formula	symmetry	method	result
KGaW$_{2}$O$_{8}$	P$\bar{3}$m1, trigonal	r2SCAN shifted to the HSE06 gap	static refractive index n(0) 1.79; ε$_{∞}$ 3.20; real part of the complex refractive index at 589 nm 1.82; optical anisotropy Δn in the long-wavelength limit 0.041; 589 nm birefringence 0.043; V-number 40
Sr$_{2}$Au$_{4}$Ga$_{3}$Sb	P$\bar{4}$m2, tetragonal	r2SCAN	interband part of Im ε(ω) at a photon energy of 3 eV 8.3; interband part of Im ε(ω) at a photon energy of 5 eV 6.1
Y2WCrSi2C	Cm	r2SCAN	normalized volume derivative of the magnetic moment, (V/M)(dM/dV) 6.57; bulk modulus of elasticity 132 GPa
IrZn$_{8}$	I4/mmm, tetragonal	r2SCAN	unscreened plasma frequency 6.92 eV; RMS Fermi velocity 9.98 ×10⁵ m/s; figure of merit ρ$_{0λ}$ 10.7 ×10⁻¹⁶ Ω m²; lowest free-carrier plasma energy 6.81 eV; maximum plasma frequency 7.12 eV; electrical resistivity times electron mean free path (ρ·λ) for transport along the best axis 9.95 ×10⁻¹⁶ Ω m²
Sr3InBi3	Pnma	r2SCAN+rVV10	B/G 1.66; longitudinal sound velocity 2.99 km s⁻¹; transverse speed of sound 1.73 km s⁻¹; Debye sound velocity v$_{D}$ 1.92 km s⁻¹; characteristic Debye temperature Θ 173 K; minimal lattice thermal conductivity (k$_{min}$) 0.33 W m-1 K-1
Ca2Mn(AsO4)2·2H2O	P-1	r2SCAN+U	total magnetic moment per atom 0.00 μB per atom
one-dimensional long-period superstructure PdCu$_{3}$	P4/mmm, tetragonal	r2SCAN	4d-projected local density of states at the Fermi level per eV per palladium atom 0.14; 3d-projected local density of states at the Fermi level per eV per copper atom 0.10
CaLaBiTe	R3m	r2SCAN + SOC	r2SCAN gap with SOC 0.12 eV
Y$_{2}$FeCo	Amm2, orthorhombic	r2SCAN	avg. Bader charge (Y) 1.43 e; avg. Bader charge (Fe) -1.27 e; avg. Bader charge (Co) -1.59 e
Sc4InSiC2	P-6m2	r2SCAN	reflectance dip wavelength 420 nm; reflectance at the dip 37 %
Sr$_{2}$FeF$_{6}$	P2$_{1}$/c, monoclinic	r2SCAN+U shifted to the HSE06 gap	refractive index at 22° from [001] at a wavelength of 589 nm 1.49; refractive index n at 55° from [100] (λ = 589 nm) 1.51; refractive index along the b axis at 589 nm 1.51
LaScIr$_{2}$Al	I$\bar{4}$m2, tetragonal	r2SCAN	reflectivity at 450 nm 52 %; reflectivity at 550 nm 49 %; reflectivity at 633 nm 46 %; reflectivity at 650 nm 46 %